Simulation summary

r2SCAN predicts that tetragonal LaCu2Al9 (I41/amd) has an absorption cross section per unit volume of a small sphere in water from 400 to 700 nm of 9.5 μm²/μm³ and an absorption cross section per unit volume of a small sphere in water from 700 to 1350 nm of 1.8 μm²/μm³.
r2SCAN predicts that tetragonal Nb4Zn5 (I4/mmm) has an absorption cross section per unit volume of a small sphere in water from 400 to 700 nm of 12 μm²/μm³ and an absorption cross section per unit volume of a small sphere in water from 700 to 1350 nm of 5.2 μm²/μm³.
r2SCAN gives tetragonal La2Zn3Ga4Sn (P-4m2) an absorption cross section per unit volume of a small sphere in water from 400 to 700 nm of 11 μm²/μm³ and an absorption cross section per unit volume of a small sphere in water from 700 to 1350 nm of 4.0 μm²/μm³.
r2SCAN predicts that monoclinic Mg8IrAu2 (C2/m) has an absorption cross section per unit volume of a small sphere in water from 400 to 700 nm of 17 μm²/μm³ and an absorption cross section per unit volume of a small sphere in water from 700 to 1350 nm of 3.5 μm²/μm³.
r2SCAN predicts that YMgPd6 (P4/mmm) has an absorption cross section per unit volume of a small sphere in water from 400 to 700 nm of 13 μm²/μm³ and an absorption cross section per unit volume of a small sphere in water from 700 to 1350 nm of 7.4 μm²/μm³.
r2SCAN gives cubic HfZrFeIr (F-43m) an absorption cross section per unit volume of a small sphere in water from 400 to 700 nm of 13 μm²/μm³ and an absorption cross section per unit volume of a small sphere in water from 700 to 1350 nm of 5.3 μm²/μm³.
r2SCAN predicts that rhombohedral Ca2MgZn3 (R-3m) has an absorption cross section per unit volume of a small sphere in water from 400 to 700 nm of 31 μm²/μm³ and an absorption cross section per unit volume of a small sphere in water from 700 to 1350 nm of 3.1 μm²/μm³.
r2SCAN gives orthorhombic Mg4BiSbN (Cmcm) an absorption cross section per unit volume of a small sphere in water from 400 to 700 nm of 7.4 μm²/μm³ and an absorption cross section per unit volume of a small sphere in water from 700 to 1350 nm of 15 μm²/μm³.